{"formula": "Re2S2SeTe", "case": "sheet, on the lattice of W2S2SeTe", "xc": "HSEsol", "remark": "doubtful: this k-mesh is coarse for a metal", "E_vac − EF [eV]": 5.05}
{"formula": "ordered NbS₁.₅Te₀.₅", "case": "2D sheet, uniaxial strain of -1.6% parallel to the shortest primitive vector", "xc": "HSE", "remark": "doubtful", "E_vac − EF [eV]": 5.95}
{"formula": "NbSnSe₄", "case": "2D sheet, under an in-plane biaxial strain of +1%", "xc": "GGA-PBEsol", "E_vac − EF [eV]": 5.43}
{"formula": "TaS₂", "case": "2D sheet, uniaxial strain of +2.4% in the sheet plane, transverse to the shortest primitive vector", "xc": "LDA", "E_vac − EF [eV]": 6.23}
{"formula": "NbS₂", "case": "2D sheet, uniaxial strain of +1% in the sheet plane, transverse to the shortest primitive vector", "xc": "GGA-PBEsol", "E_vac − EF [eV]": 5.34}
{"formula": "AmOBr", "case": "2D sheet", "xc": "GGA-PBEsol", "remark": "doubtful", "E_vac − EF [eV]": 5.28}
{"formula": "Sn₂NbS₆", "case": "2D sheet", "xc": "r²SCAN", "E_vac − EF [eV]": 5.77}
{"formula": "VS₂", "case": "2D sheet", "xc": "GGA-PBEsol", "E_vac − EF [eV]": 5.51}
{"formula": "TaMoS₂Se₂", "case": "2D sheet", "xc": "HSE", "remark": "doubtful", "E_vac − EF [eV]": 6.02}
{"formula": "GeSeTe", "case": "2D sheet", "xc": "r²SCAN", "remark": "doubtful", "E_vac − EF [eV]": 5.37}
{"formula": "HfZrTaS6", "case": "sheet, +2.4% biaxial strain in its plane", "xc": "AM05", "remark": "doubtful", "E_vac − EF [eV]": 5.27}
{"formula": "ordered SnSe₀.₇₅Te₁.₂₅", "case": "2D sheet", "xc": "r²SCAN", "remark": "doubtful", "E_vac − EF [eV]": 5.56}
{"formula": "MoReS₄", "case": "2D sheet", "xc": "GGA-PBEsol", "E_vac − EF [eV]": 4.53}
{"formula": "ZnIn₂Se₄", "case": "2D sheet, lattice fixed to that of ZnIn₂S₄", "xc": "HSE06+D3(BJ)", "remark": "doubtful: this k-mesh is coarse for a metal", "E_vac − EF [eV]": 6.28}
{"formula": "ordered Hf₀.₅Zr₀.₅STe", "case": "2D sheet, uniaxial strain of +1.5% in the sheet plane, transverse to the shortest primitive vector", "xc": "LDA", "E_vac − EF [eV]": 5.28}
{"formula": "HfTaS₂Se₂", "case": "2D sheet", "xc": "r2SCAN+SOC", "E_vac − EF [eV]": 5.05}
{"formula": "ZrSiTe", "case": "2D sheet", "xc": "GGA-PBEsol", "E_vac − EF [eV]": 4.78}
{"formula": "ZnIn₂Te₄", "case": "2D sheet", "xc": "LDA", "remark": "doubtful", "E_vac − EF [eV]": 5.92}
{"formula": "Na3Ga3Se4Te2", "case": "sheet", "xc": "LDA", "remark": "doubtful", "E_vac − EF [eV]": 5.50}
{"formula": "ordered Sn₀.₅Ge₀.₅Bi₂Se₄", "case": "2D sheet", "xc": "GGA-PBEsol", "remark": "doubtful", "E_vac − EF [eV]": 5.54}
{"formula": "ordered SnSe₀.₅Te₀.₅", "case": "2D sheet, lattice fixed to that of Ge₂SeTe", "xc": "HSE12", "remark": "doubtful: this k-mesh is coarse for a metal", "E_vac − EF [eV]": 3.33}
{"formula": "ordered CdSe₀.₅Te₀.₅", "case": "2D sheet", "xc": "rMS-RPBEl", "E_vac − EF [eV]": 4.50}
{"formula": "Nb₂MoS₆", "case": "2D sheet", "xc": "r²SCAN", "E_vac − EF [eV]": 6.22}
{"formula": "FeCoPI", "case": "2D sheet, under an in-plane biaxial strain of +2%", "xc": "GGA-PBEsol", "remark": "doubtful", "E_vac − EF [eV]": 3.13}
{"formula": "NbSeTe", "case": "2D sheet, lattice fixed to that of MoSeTe", "xc": "rSCAN", "remark": "doubtful", "E_vac − EF [eV]": 5.01}
{"formula": "GeSbGaTe₄", "case": "2D sheet", "xc": "LDA", "remark": "doubtful", "E_vac − EF [eV]": 4.91}
{"formula": "WTiSeS3", "case": "sheet", "xc": "SOGGA", "remark": "doubtful", "E_vac − EF [eV]": 5.65}
{"formula": "TiS₂", "case": "2D sheet", "xc": "GGA-PBEsol", "E_vac − EF [eV]": 5.74}
{"formula": "WReSeS3", "case": "sheet, -1% uniaxial strain along a shortest lattice vector", "xc": "GGA-PBEsol", "remark": "doubtful", "E_vac − EF [eV]": 4.22}